Q: What does hybrid DFT (HSE06) give for orthorhombic NbNiSi3 (Cmmm, no. 65) (uniaxial strain ∥ [001]: -1.6%)?
A: The density of states within about 0.2 eV of the Fermi level is 0.416 states/eV per atom, the energy relative to the unstrained cell is 2.522 meV/atom and the uniaxial stress, positive in tension is -3.403 GPa.

Task: estimate the PBEsol+DMFT result for tetragonal TaPd5Zn4 (P4/mmm, no. 123).
Answer: largest lasting moment of a d shell in the paramagnet 0.000 μB, largest instantaneous moment of a d shell 0.678 μB and mass enhancement of the quasiparticles 1.004

Task: estimate the DFT (PBEsol) result for rhombohedral V6NO (R-3, no. 148) (at the lattice parameters of Ti6NO).
Answer: calculated band gap 0.00 eV

Q: What does DFT (PBEsol) give for rhombohedral LiNbS3 (R-3, no. 148)?
A: The density is 3.446 g/cm³, the mean distance to the nearest neighbour is 2.368 Å, the lattice constant a is 6.144 Å, the lattice constant c is 17.34 Å and the mean distance from the S site to its 4 nearest neighbours is 2.499 Å.

Task: estimate the rSCAN result for orthorhombic TaNiGa (Cmcm, no. 63).
Answer: calculated band gap 0.00 eV

Q: What does DFT (PBEsol) give for RbBaRhF6 (F-43m)?
A: The formation energy is -2.69 eV/atom.

Q: What does AM05 give for tetragonal YFe2GeP (I4mm, no. 107) (uniaxial strain ∥ [110]: +1.2%)?
A: The density of states within about 0.2 eV of the Fermi level is 0.549 states/eV per atom.

Task: estimate the rev-vdW-DF2 result for trigonal V2Re2Se5Te3 (P3m1, no. 156).
Answer: formation energy -0.27 eV/atom

Q: What does PET-OMat-S (machine-learned potential) give for orthorhombic CuHg2GaSe4 (Ama2, no. 40)?
A: The bulk modulus is 49 GPa.

Task: estimate the mBEEF result for orthorhombic WSi2 (tungsten disilicide) (Pnma, no. 62).
Answer: density of states within about 0.4 eV of the Fermi level 0.098 states/eV per atom

Q: What does DFT (PBEsol) give for tetragonal CoPtO4 (I41md, no. 109) (spin polarisation off)?
A: The density of states within about 0.4 eV of the Fermi level is 0.761 states/eV per atom and the energy relative to the ferromagnetic start is 40.36 meV per Co atom.

Task: estimate the DFT-LDA result for trigonal LaScH2ClI3 (P3m1, no. 156).
Answer: calculated smallest direct gap 1.684 eV

Task: estimate the mBJ result for monoclinic BeP2 (beryllium diphosphide) (P21/c, no. 14) (at p = 5 GPa).
Answer: calculated smallest direct gap 1.688 eV

Task: estimate the PET-OMat-S (machine-learned potential) result for orthorhombic Mg4Sn3 (Immm, no. 71).
Answer: volume 23.8 Å³/atom

Task: estimate the DFT (r2SCAN) result for NaTiPO5 (C2/c).
Answer: formation energy -2.86 eV/atom

Q: What does hybrid DFT (HSE06) give for rhombohedral MgSc2HfO6 (R3, no. 146) (remark: doubtful)?
A: The hole mass (harmonic mean over directions) is 1.309 m_e.

Task: estimate the DFT (r2SCAN) result for cubic Mn8V3CrIr4 (Pm-3m, no. 221) (at the lattice parameters of Ti8V3CrIr4) (remark: doubtful).
Answer: net magnetic moment 1.54 μB/atom

Task: estimate the N12 result for Ca3SiO (Pnma) (+1% biaxial strain in the (010) plane, other dimensions held) (remark: doubtful).
Answer: energy relative to the unstrained cell 1.655 meV/atom and mean in-plane stress, positive in tension 1.606 GPa

Task: estimate the DFT (r2SCAN) result for κ-alumina.
Answer: calculated smallest direct gap 6.010 eV
In experiments on Al2O3 (α, R-3c), the band gap is 8.8 eV (300 K).

Task: estimate the DFT (PBEsol) result for BaCeAuTe3 (Cmcm).
Answer: net magnetic moment 0.17 μB/atom

Q: What does hybrid DFT (HSE06) give for OsSe2Br12 (C2/m)?
A: The largest spin moment on one atom is 1.436 μB.

Task: estimate the DFT (r2SCAN) result for tetragonal La2Ni3MnGa4 (P-4m2, no. 115).
Answer: formation energy -0.52 eV/atom

Task: estimate the MACE-MPA-0 (machine-learned potential) result for monoclinic Sc2Mn2Ga2C (C2/m, no. 12).
Answer: formation energy -0.49 eV/atom

Q: What does rVV10 give for monoclinic C16H8F2N2Se2 (P21/c, no. 14)?
A: The formation energy is -0.13 eV/atom.